r²SCAN+rVV10 run on SiH2Cl2 adsorbed on H-terminated Ge(100)-(2×1) with one H per dimer atom, molecular adsorption, coverage 0.78 nm⁻² (remark: not checked against measurements) finished: adsorbate binding energy Eb (more negative = stronger binding) = -0.31 eV
r²SCAN+rVV10 run on monoclinic (P21/c) HfO2 with Al on 6.25% of the cation sites and Nb on 6.25% of the cation sites, clamped to the polar phase's (001) plane at -2% biaxial strain, in its own lowest orientation, one quasi-random Hf28Al2Nb2O64 cell finished: Q_Bader(Al), mean = 2.60 e, Q_Bader(Hf), mean = 2.71 e, Q_Bader(Nb), mean = 2.89 e, Q_Bader(O), mean = -1.36 e
r²SCAN run on gallium nitride (P6_3mc), wurtzite, (10-11)[-12-10] shear, all other stress components relaxed finished: shear component of the Cauchy stress at an imposed shear strain of 21% = 19.8 GPa, shear component of the Cauchy stress at an imposed shear strain of 24.5% = 21.9 GPa, shear component of the Cauchy stress at an imposed shear strain of 28% = 23.5 GPa, shear component of the Cauchy stress at an imposed shear strain of 31.5% = 24.1 GPa, shear component of the Cauchy stress at an imposed shear strain of 33.2% = 23.9 GPa, shear component of the Cauchy stress at an imposed shear strain of 35% = 22.7 GPa
PBE0-D3(BJ) run on gaseous SiMe3(Me-amd), Me-amd: N,N'-dimethylacetamidinato finished: μ = 2.16 D, highest occupied molecular orbital (HOMO) energy = -6.00 eV, calculated frontier orbital energy gap = 5.69 eV, vibrational zero-point energy = 637.9 kJ/mol, standard absolute molar entropy, 298 K = 506 J/(mol K), harmonic IR peak position of the most intense band = 1724 cm-1
RPBE//r²SCAN+rVV10 run on SiO2(101) surface (α-cristobalite) bearing 4.9 OH/nm² as single silanols, reaction O-H* + WCl5 → O-WCl4* + HCl (first ligand exchange), 1.63 nm² surface cell (remark: not checked against measurements) finished: ΔE_rxn from the separated reactants to the separated products = -0.04 eV, reaction energy excluding product desorption (separated reactants to adsorbed products) = 0.20 eV, ΔE_des of the gaseous product = -0.24 eV
GGA-PBEsol run on Yb-doped tetragonal (P42/nmc) HfO2 with Yb on 6.25% of cation sites and compensating vacancies on 1.56% of O sites, 0 GPa, Hf30Yb2O63 quasirandom supercell, single configuration (remark: not checked against measurements) finished: minimum pseudocubic lattice parameter = 5.058 Å, second-longest pseudocubic lattice parameter = 5.065 Å, longest pseudocubic axis = 5.142 Å
HSE06 on r²SCAN+rVV10 geometries run on ilmenite-type KNbO3, stress-free (remark: not checked against measurements; the ilmenite-type cell's phonons weren't tested) finished: total energy with respect to the perovskite phase = 3.5 meV per formula unit
ωB97X-D3(BJ) run on gaseous TaO(OMe)3⁺, doublet, cation of: trimethoxooxotantalum finished: shortest center-to-ligand Ta-O distance = 1.822 Å, longest Ta–O distance from the central atom to a ligand = 1.922 Å, smallest angle subtended at tantalum by two bonded oxygen atoms = 103 degrees, ∠(O–Ta–O)_max = 114 degrees